Calculated properties

We ran r2SCAN+rVV10 on Nb1 S7 Se1 W3 (P3m1, no. 156) and found that its density of states within about 0.4 eV of the Fermi energy is 0.202 states/eV per atom.

When Ga substituting for Pt (site 1 of 3) in Pt5Ni4Cu (P4/mmm) (10% Ga) is calculated with DFT (PBEsol), the density of states within about 0.4 eV of the Fermi energy is 1.266 states/eV per atom, the spin polarization near the Fermi level is -26.06 %, the net spin magnetization integrated over the cell is 5.896 μB and the maximum local spin moment is 0.722 μB.

We ran DFT (PBEsol) on Au substituting for Fe in L12 Fe3Ga (Pm-3m) (1 in 24) and found that its density of states within about 0.4 eV of the Fermi energy is 0.655 states/eV per atom, its spin polarization near the Fermi level is -27.53 %, its net spin magnetization integrated over the cell is 52.65 μB and its maximum local spin moment is 2.400 μB.

We ran DFT (r2SCAN) on substitutional cadmium on the cobalt site in Co1 Si1 Ti1 (P6̄2m, no. 189) (1 of 9 replaced) and found that its density of states within about 0.4 eV of the Fermi energy is 0.631 states/eV per atom.

We ran r2SCAN+rVV10 on a neutral hydrogen interstitial in Br6 Mn1 Rb1 V1 (P312, no. 149) (27-atom supercell) (remark: doubtful: the cells may be in different spin or electronic states, so their differences needn't come from the stated change) and found that its density of states within about 0.4 eV of the Fermi energy is 0.201 states/eV per atom.

When C1 Ga1 N1 Ti3 (P3̄m1, no. 164) is calculated with hybrid DFT (HSE06), the density of states within about 0.4 eV of the Fermi energy is 0.319 states/eV per atom.

When La2 P3 Rh4 Sc1 (P4̄m2, no. 115) is calculated with mBEEF, the density of states within about 0.4 eV of the Fermi energy is 0.528 states/eV per atom.

When As substituting for Te (site 3 of 3) in a sheet of HfZr2Se3Te3 (1 in 9) is calculated with r2SCAN+SOC, the density of states within about 0.4 eV of the Fermi energy is 0.145 states/eV per atom.